First-principles data

* Sc3AlN4 (space group C2/m), neutral N vacancy (next to 2 Al and 4 Sc), 32-atom cell, from the pure elements: GGA-PBE formation energy E_f 3.09 eV
* cubic Sn₄GeC₃ (space group P-43m, No. 215): GGA-PBE ΔH_mix relative to SnC (F-43m) and SnGe (F-43m) 221.9 meV per atom
* orthorhombic RbO (space group Immm, No. 71): GGA-PBEsol cell volume per atom 21.7 A^3/atom
* B1 lead sulfide, Se replacing S (SeS), 1 in 16: GGA-PBE ΔE_sub 0.03 eV
* monoclinic IrCo₂ (space group C2/c, No. 15), (001) face, 10.4 Å film: GGA-PBE surface energy γ 2.19 J/m2
* cubic lithium iodide (space group Fm-3m, No. 225), (001) face, 11.8 Å film: HSE06@PBE calculated band gap 5.20 eV; vs experiment: bulk LiI (Fm-3m): band gap = 5.9 eV
* orthorhombic Ti₈CN₃ (space group Cmmm, No. 65), (100) face, 7.0 Å film: GGA-PBEsol density of states within about 0.2 eV of the Fermi energy 0.979 states/eV per atom
* orthorhombic NbVN₂ (space group Pmm2, No. 25), neutral N self-interstitial (Nᵢ), 32-atom cell: GGA-PBEsol greatest distance moved by any host atom 0.630 Å
* trigonal HfTi₂N₃ (space group P-3m1, No. 164), neutral B in an interstitial position (Bᵢ), 24-atom cell: GGA-PBE density of states within about 0.4 eV of the Fermi energy 0.383 states/eV per atom
* rhombohedral BiSbI₆ (space group R3, No. 146), 2D slab, 1 layer: r2SCAN+D3(BJ) (remark: doubtful: it includes the strain energy of another functional's geometry) E_f -0.65 eV per atom
* orthorhombic LaCu₂Pt₃ (space group Cmmm, No. 65): SCAN (remark: doubtful: it includes the strain energy of another functional's geometry) ΔH_mix relative to LaCu₅ (P6/mmm) and LaPt₅ (P6/mmm) -140.0 meV per atom
* VCrCl₆, 2D slab: r²SCAN work function φ 6.25 eV
* Mg6Te5Se (space group P31m): PBE0@PBE calculated band gap 3.72 eV
* Cd2TeSe (space group P-4m2): GGA-PBE cell volume per atom 32.9 A^3/atom
* tetragonal BaIn₂SiGe (space group I4mm, No. 107), neutral Ba antisite on the In site (BaIn), 25-atom cell: PW91 density of states within about 0.4 eV of the Fermi energy 0.407 states/eV per atom
* orthorhombic Cs₂SnGeBrCl₅ (space group Pmmm, No. 47): PET-OMat-S (machine-learned potential) (remark: doubtful: the cell and its end members may not have kept one structure) ΔH_mix relative to Cs₂SnGeBr₆ (P4/mmm) and Cs₂SnGeCl₆ (P4/mmm) -2.029 meV per atom